RPBE//rev-vdW-DF2 gives the reaction cyclo[CH(SiI)CHCHCHCH]* → (Cp)* + SiI* on Ni/Si-terminated NiSi(010) (axes b < a < c) (remark: not checked against measurements) a reaction energy (each species adsorbed separately) of -0.45 eV.

r2SCAN meta-GGA predicts that an O atom (bonded to 2 Ga and 1 Zn; 3.19 Å from the defect) at interstitial H (charge -1; as H on metal; nearest metals Zn at 1.6 Å, Ga at 2.1 Å, Ga at 2.4 Å, Zn at 3.0 Å and Zn at 3.1 Å) in amorphous Ga-Zn oxide (Ga:Zn = 1:1) (remark: such values missed their lab check; a learned potential made the glass; usually not the lowest form at this charge; the sign means little, as η is near 1) has a quadrupole coupling C_Q of ¹⁷O of -4.12 MHz and a field-gradient asymmetry η of 1.

optB88-vdW on rev-vdW-DF2 geometries gives an ordered monolayer of the carboxylic acid C9H18O2 (R-COOH → RCOO* + ½ H2, R = octyl) on pristine Ti(0001) (packing density 3.85 molecules/nm², 2 per supercell) (remark: not checked against measurements; r2SCAN+rVV10's magnetism here may be an artefact; noisy by about 0.05 eV) a work function of the uncoated surface of 4.58 eV.

HSE06 hybrid DFT predicts that the Y_Hf–Al_Hf complex in ordered Hf0.5Zr0.5O2 (Pc) (polar orthorhombic, layer-by-layer Hf/Zr ordering on (001), defect charge -1, total spin 1/2, defect point group ≈ C1) (remark: this charge is never the stable one) has a net spin on all the Al atoms of -0.01 electrons, a net spin on all the Hf atoms of 0.00 electrons, a net spin on all the O atoms of 1.02 electrons, a net spin on all the Y atoms of 0.00 electrons and a net spin on all the Zr atoms of -0.01 electrons.

HSE06 hybrid DFT predicts that F on O's site in amorphous InGaZnO4 (cooled at 3 K/ps) (mean over sites) (remark: a learned potential made the glass; not checked against measurements; some of the neutral vacancies are shallow in r2SCAN, and may ionise in a larger cell) has a Fermi level, counted upwards from the conduction band minimum, at which the ion takes two electrons and parts into a neutral O vacancy and a distant ion (charge +1) of 0.63 eV.

BEEF-vdW on rev-vdW-DF2 geometries gives an ordered monolayer of the carboxylic acid C12H22O2 (R-COOH → RCOO* + ½ H2, R = undec-10-enyl) on pristine Mo(110) (packing density 4.77 molecules/nm², 1 per supercell) (remark: not checked against measurements) a work function of the uncoated surface of 4.79 eV.

r2SCAN meta-GGA predicts that an O atom (bonded to 1 In, 2 Ga and 1 Zn at 1.90 to 2.31 Å) in amorphous indium gallium zinc oxide with an atomic ratio of In:Ga:Zn = 3:1:1 (pristine, quenched model 6) (remark: such values missed their lab check; a learned potential made the glass) has a quadrupole coupling C_Q of ¹⁷O of 3.39 MHz and a field-gradient asymmetry η of 0.43.

r2SCAN on HSE06 geometries predicts that the V_O–Ti_Mg complex in magnesia (Fm-3m) (charge +1, spin 1/2, about C2v symmetry, nucleus: O with 6 Mg at 2.07 to 2.11 Å, 4.67 Å from the atom with the most spin, mean of 2 alike) (remark: in a test radical the isotropic part was over 25% off the all-electron value) has an isotropic ¹⁷O hyperfine coupling a of 3.15 MHz and an axial ¹⁷O hyperfine coupling b (A∥ = a + 2b) of 0.27 MHz.

harmonic transition-state theory on r2SCAN+rVV10//rev-vdW-DF2 predicts that RuCl2(CO)3* → RuCl2(CO)2* + CO* over CsCl-type RuSi(110) terminated by Ru and Si, Si precoverage 14.4 nm⁻² (surface cell area 0.97 nm²) (remark: the same calculation in rev-vdW-DF2 missed its lab check on clean surfaces' barriers; the surface itself rearranges; the barrier may be too high, as the path starts above the reactants' lowest state; only an estimate, as no saddle converged; may be too fast, as any rise to the separated fragments isn't counted) has a log10 of the forward rate constant in s⁻¹ (200 °C) of 3.9, a log10 of the forward rate constant in s⁻¹ (300 °C) of 5.3 and a log10 of the forward rate constant in s⁻¹ (400 °C) of 6.3.

PBEsol on HSE06 geometries predicts that the O_i–Hf_La complex in hexagonal lanthana (charge +2, spin 1/2, about C1 symmetry, nucleus: La with 8 O at 2.34 to 3.03 Å, 2.77 Å from the atom with the most spin) has a net spin on the atom (in its Voronoi cell) of -0.005 electrons.

HSE06 hybrid DFT gives the Se_Si–N_Si complex in diamond cubic silicon (ground-state structure at each charge state q) a relaxation volume (charge 0) of -18.2 Å³, a slope of the formation energy with tensile biaxial strain in the (001) plane (charge 0) of 140 meV/%, a slope of the formation energy with tensile strain under uniaxial stress along [110] (charge 0, minimum over orientations) of -1 meV/% and a slope of the formation energy with tensile strain under uniaxial stress along [110] (charge 0, maximum over orientations) of 132 meV/%.

harmonic transition-state theory on optB88-vdW//rev-vdW-DF2 gives the reaction HfHNF* → HfHN* + F* on Hf/N-terminated HfN(100) (remark: the same calculation in rev-vdW-DF2 missed its lab check on barriers) a log10 of the forward rate constant in s⁻¹ (200 °C) of 0.7, a log10 of the forward rate constant in s⁻¹ (300 °C) of 2.8, a log10 of the forward rate constant in s⁻¹ (400 °C) of 4.3 and a log10 of the backward rate constant in s⁻¹ (300 °C, per site at unit coverages) of 6.1.